- amorphous SiO2 with 4.1 OH per nm², trichloro(propyl)silane adsorbed, 1.45 nm² cell: ωB97M-V//r²SCAN+rVV10 (remark: not checked against measurements; one patch of a glass that a learned potential made; the slab has a lower form) molecular ΔE_ads (negative for binding) -0.88 eV